Calculations on CoSc₂Sn (space group P4/mmm) with MGGAC yield a mean density of states in a window of roughly ±0.2 eV centred on EF of 0.459 states/eV per atom, an avg. Fermi velocity vF of 4.718 10⁵ m/s and a degree of spin polarisation around EF of 5.64 %.
Calculations on La₃RuSi (space group Pm3̄m) with DFT-PBEsol yield a mean density of states in a window of roughly ±0.2 eV centred on EF of 0.556 states/eV per atom, a shear modulus (VRH average) of 26.83 GPa, a Hill Young's modulus EH of 70.20 GPa, a C11 of 111.8 GPa, a C12 of 35.69 GPa and a C44 of 21.17 GPa.
With DFT-PBEsol, we obtain for GeMnZn (space group P4/nmm) (on the lattice of MgMnGe) a mean density of states in a window of roughly ±0.2 eV centred on EF of 0.512 states/eV per atom, a degree of spin polarisation around EF of -36.45 % and a largest atomic spin magnetic moment of 2.266 μ_B.
Calculations on Mo₂ReS₃Se₃ (space group Cm) with r²SCAN+D3(BJ)+SOC yield a mean density of states in a window of roughly ±0.2 eV centred on EF of 0.419 states/eV per atom.
Calculations on Cr7Pb (space group I4/mmm) with SOGGA (remark: doubtful) yield a mean density of states in a window of roughly ±0.2 eV centred on EF of 0.462 states/eV per atom, a degree of spin polarisation around EF of -57.17 % and a largest atomic spin magnetic moment of 1.926 μ_B.
Calculations on MoIrCo6 (space group P4/mmm) with SOGGA yield a mean density of states in a window of roughly ±0.2 eV centred on EF of 1.347 states/eV per atom, a degree of spin polarisation around EF of 6.83 % and a largest atomic spin magnetic moment of 1.060 μ_B.
Calculations on STa₆Te₃ (space group Amm2) (at 6 GPa) with HSE06+D3(BJ) yield a mean density of states in a window of roughly ±0.2 eV centred on EF of 0.481 states/eV per atom.
Calculations on gallium antimonide (space group I4̄m2) with WC yield a mean density of states in a window of roughly ±0.2 eV centred on EF of 0.383 states/eV per atom and an avg. Fermi velocity vF of 12.21 10⁵ m/s.
Calculations on theta-tantalum mononitride (+4.5% shear strain between [1-100] and [11-20]) with r²SCAN+SOC yield a mean density of states in a window of roughly ±0.2 eV centred on EF of 0.016 states/eV per atom.
With DFT (LDA), we obtain for Co₃Si₅Ta (space group Imm2) a mean density of states in a window of roughly ±0.2 eV centred on EF of 0.407 states/eV per atom.
With WC, we obtain for Ni2CuSn (space group P4/mmm) a mean density of states in a window of roughly ±0.2 eV centred on EF of 0.566 states/eV per atom and an avg. Fermi velocity vF of 4.523 10⁵ m/s.
With MS-PBEl, we obtain for CoAg4Cu5 (space group P3m1) a mean density of states in a window of roughly ±0.2 eV centred on EF of 0.380 states/eV per atom, a degree of spin polarisation around EF of -20.01 % and a largest atomic spin magnetic moment of 1.942 μ_B.
Calculations on AgCuGa₂W₄ (space group Pm) with AM05 yield a mean density of states in a window of roughly ±0.2 eV centred on EF of 0.456 states/eV per atom.
Calculations on delafossite CoO₂Pd (-1% uniaxial strain along [0001]) with DFT (LDA) yield a mean density of states in a window of roughly ±0.2 eV centred on EF of 0.217 states/eV per atom and an avg. Fermi velocity vF of 4.083 10⁵ m/s.
With DFT (LDA), we obtain for MoSi2-type Ti2Pd (space group I4/mmm) (+0.75% shear strain between [100] and [001]) a mean density of states in a window of roughly ±0.2 eV centred on EF of 0.665 states/eV per atom and an avg. Fermi velocity vF of 4.001 10⁵ m/s.
With DFT (LDA), we obtain for rhombohedral LaNiO₃ a mean density of states in a window of roughly ±0.2 eV centred on EF of 0.387 states/eV per atom.
Calculations on BeCu₃O₄ (space group P4̄3m) with DFT-HSE06 yield a mean density of states in a window of roughly ±0.2 eV centred on EF of 0.451 states/eV per atom.
With DFT-r2SCAN, we obtain for Cu2Sb-type MnAlGe (space group P4/nmm) a mean density of states in a window of roughly ±0.2 eV centred on EF of 0.329 states/eV per atom, a degree of spin polarisation around EF of 46.16 % and a largest atomic spin magnetic moment of 2.588 μ_B. Experiment gives it an ordered moment of 1.7 μB (Cu2Sb type, for Mn, M(I) site).
With LDA (VWN), we obtain for Cd4ZnO5 (space group I4) a mean density of states in a window of roughly ±0.2 eV centred on EF of 0.207 states/eV per atom.
With GAM, we obtain for Ti2Pd5Cu (space group I4/mmm) (on the lattice of Mn2Pd5Cu) a mean density of states in a window of roughly ±0.2 eV centred on EF of 1.184 states/eV per atom, a degree of spin polarisation around EF of 82.75 % and a largest atomic spin magnetic moment of 0.519 μ_B.
Calculations on Cd4Co (space group Ibam) with HSE12 yield a mean density of states in a window of roughly ±0.2 eV centred on EF of 0.277 states/eV per atom, a degree of spin polarisation around EF of -11.42 % and a largest atomic spin magnetic moment of 1.748 μ_B.
Calculations on MoPt₂S₆ (space group C2/m) with vdW-DF-C09 yield a mean density of states in a window of roughly ±0.2 eV centred on EF of 0.383 states/eV per atom, a degree of spin polarisation around EF of 15.48 % and a largest atomic spin magnetic moment of 1.114 μ_B.
With DFT-PBEsol, we obtain for Fe₃Ni₄ (space group R3) a mean density of states in a window of roughly ±0.2 eV centred on EF of 1.014 states/eV per atom, a degree of spin polarisation around EF of -65.75 % and a largest atomic spin magnetic moment of 2.590 μ_B.
With HISS, we obtain for CoPt₇ (space group Fm3̄m) (+2% biaxial strain in the (001) plane, other dimensions held) (remark: doubtful) a mean density of states in a window of roughly ±0.2 eV centred on EF of 0.442 states/eV per atom, an elastic strain energy of 19.64 meV per atom and a mean in-plane stress σ∥ (positive = tensile) of 10.03 GPa.